DFT results

Compound  Space group  Case  Method  Result
Sn₅GeSi₃C  Cm  at a pressure of 1 GPa  r2SCAN  longest C bond length in the first coordination shell 2.356 Å; relative change in volume ΔV/V_0 -1.433 %
CN  Pnnm  under uniaxial strain of -1% in the [010] direction  HSE06  longest C bond length in the first coordination shell 1.573 Å; mean strain normal to the load axis 0.163 %
CClN  Pmmn  -  HSE06+D3  longest C bond length in the first coordination shell 1.157 Å
Sn₃Si₆C  Imm2  -  PBEsol  longest C bond length in the first coordination shell 2.291 Å
C3BrN  P21/m  at 1 GPa  HSE06+D3  longest C bond length in the first coordination shell 1.355 Å; relative change in volume ΔV/V_0 -10.49 %
Ge₃Si₆C  Cm  under uniaxial strain of +3% in the [001] direction  r2SCAN  longest C bond length in the first coordination shell 2.173 Å; mean strain normal to the load axis -0.456 %
SiC  Imm2  -  r2SCAN  longest C bond length in the first coordination shell 1.622 Å
C₆N₄  P2₁/c  at a pressure of 0.5 GPa  r2SCAN+D3(BJ)  longest C bond length in the first coordination shell 1.417 Å; relative change in volume ΔV/V_0 -4.320 %
KCN  Pmmn  -  r2SCAN  longest C bond length in the first coordination shell 1.169 Å
AgC₂N₃  Pnma  (001) biaxial strain, ε = -1%  r2SCAN  longest C bond length in the first coordination shell 1.287 Å
Si₃CSn₂  Imm2  -  r2SCAN  longest C bond length in the first coordination shell 2.302 Å
Ta6C5  C2/m  +2% biaxial strain in the (001) plane  r2SCAN  longest C bond length in the first coordination shell 2.279 Å; perpendicular strain ε_⊥ along the (001) normal -1.362 %
MgB₂C₂  Pnnm  -  r2SCAN  longest C bond length in the first coordination shell 1.589 Å